Computed values

Mn24Co5 in P1 was studied in r²SCAN, where its C45 equals -19.6 GPa, its C46 equals -1.0 GPa and its C56 equals 2.1 GPa.
Ta6WAl in Pm-3 was studied in r²SCAN (remark: metallic, and in good metals electrons carry most of the heat), where its ratio of bulk to shear moduli (K/G) equals 2.43, its longitudinal sound velocity equals 4.55 km s⁻¹, its shear-wave speed cs equals 2.35 km s⁻¹, its Debye velocity equals 2.63 km s⁻¹, its T_Debye equals 301 K and its lower limit of lattice thermal conductivity equals 0.76 W/m·K.